r²SCAN+rVV10 gives Cu3As2 (space group C2/m) a ΔE_f of 0.0 eV per atom.
r²SCAN+rVV10 gives Y3GeTaCl5 (space group P1) a ρ_calc of 4.27 g cm⁻³, an energy relative to the most stable decomposition products of 189 meV/atom, a cohesion energy of 5.07 eV per atom and a Fermi-level density of states of 0.17 per eV per atom.
r²SCAN+rVV10 predicts that SnNb2O7 (space group P21/c) has an atomic volume of 12 Å³ per atom.
HSE06 hybrid DFT predicts that KScO2 (space group I-42d) has a theoretical E_g^dir of 5.28 eV.